the study of doping limits (r2SCAN+rVV10, against HSE06's band edges) run on orthorhombic AgAlP2S6 [Fdd2] finished: p-type doping limit above the valence-band top = 0.57 eV, n-type doping limit below the conduction-band bottom = 1.58 eV
r2SCAN run on rhombohedral strontium orthoborate (Sr3(BO3)2) [R-3c], no spin finished: energy of formation = -3.10 eV per atom
r2SCAN run on monoclinic La24BiIn7O48 (11-1) [Cm] finished: surface energy = 0.96 J/m²
r2SCAN+rVV10 run on Sr2Au3Sn [Pmm2] finished: energy of formation = -0.75 eV per atom
HSE06 run on triclinic Bi16ZrO19(SO3)7 [P1] finished: calculated band gap = 3.57 eV
HSE06 run on orthorhombic Ag2SnTe2Se [Cmc2_1] finished: calculated band gap = 0.54 eV
r2SCAN+rVV10 run on hexagonal Ti5CuBi3 (21-30) [P6_3/mcm] finished: surface energy = 1.42 J/m²
RPBE run on orthorhombic Zr3ZnN (130) [Cmcm] finished: adsorption energy of CO by RPBE = -2.385 eV